DFT (r2SCAN) predicts that tetragonal HfFeGa<sub>5</sub> in P4/mmm (uniaxial strain ∥ [100]: -1.2%) has a lowest zone-centre optic mode frequency (negative when imaginary) of 99.27 cm-1.
DFT-PBEsol predicts that WMo8 in I4/mmm (+1.2% biaxial strain in the (100) plane) has a calculated VBM–CBM gap of 0.00 eV.
DFT-PBEsol gives tetragonal KTiF<sub>2</sub>Cl<sub>2</sub> in P4/mmm a C<sub>13</sub> of 15.13 GPa, a C<sub>33</sub> of 81.19 GPa, a C<sub>44</sub> of 12.62 GPa, a largest local magnetic moment (spin contribution) of 0.746 μ_B, a ν<sub>VRH</sub> of 0.288 and a v<sub>L</sub> (polycrystal) of 5.670 km/s.
evGW@r²SCAN predicts that Rb6Au4BrCl in I4/mmm (on the lattice of Cs6Au4BrCl) has a calculated VBM–CBM gap of 2.95 eV.
DFT (r2SCAN) gives trigonal SrInAlGe<sub>2</sub> in P3m1 a lowest zone-centre optic mode frequency (negative when imaginary) of 62.14 cm-1.
AM05 gives LiSn2I5 in C2 a V/N of 40.0 Å3/atom.
MS-PBEl predicts that tetragonal Li<sub>2</sub>BaAsP in I4mm has an orientationally averaged effective hole mass (harmonic average) of 0.462 mₑ.
DFT-PBEsol gives cubic TiNb in Pm-3m a V/N of 16.7 Å3/atom.
RS-DDH predicts that monoclinic Na<sub>5</sub>HBr<sub>3</sub>F in Cm has a calculated lowest direct bandgap of 7.168 eV.
optB88-vdW gives tetragonal La<sub>2</sub>ScInO in P4/mmm a density of states within about 0.2 eV of the Fermi energy of 0.947 states/eV per atom.
r²SCAN0 predicts that Na2La2Se3S in Cm has a calculated VBM–CBM gap of 3.93 eV.
DFT-PBEsol gives trigonal Ca<sub>2</sub>GdO<sub>3</sub> in P-3m1 (remark: not the ground state) a B<sub>0</sub> of 126 GPa.